formula, system, functional, result
the third transition state in the aqueous cleavage of the Si-P bond of SiF3-PH2 (a cluster model of phosphorus-doped silicon) by OH⁻, "3 further explicit waters, etchant at 1 mol/L, associative path; at this point: H transfer", B3LYP-D4/C-PCM, Si-P bond distance (bond to the leaving group) 4.124 Å; imag. freq. (abs. value) 334 cm⁻¹
third intermediate in the aqueous cleavage of the Si-P bond of SiH2(OH)-PH2 (a cluster model of phosphorus-doped silicon) by HF with H3O⁺, "3 further explicit waters, etchant at 1 mol/L, its parts already together, associative path; at this point: adduct", B3LYP-D4/C-PCM, Si-P bond distance (bond to the leaving group) 2.639 Å; Si–F bond distance (new bond) 1.686 Å; ∠(new ligand–central atom–leaving group) 88 °
aqueous Si(OH)3-PH2, before any attack on the bond shown by the dash, B3LYP-D4/C-PCM, Si-P bond distance (bond to the leaving group) 2.250 Å
third transition state in the aqueous cleavage of the Si-P bond of SiH2(OH)-PH2 (a cluster model of phosphorus-doped silicon) by F⁻ with NH4⁺, "3 further explicit waters, etchant at 1 mol/L, its parts already together, associative path; at this point: H transfer", B3LYP-D4/C-PCM, Si-P bond distance (bond to the leaving group) 4.101 Å; imag. freq. (abs. value) 548 cm⁻¹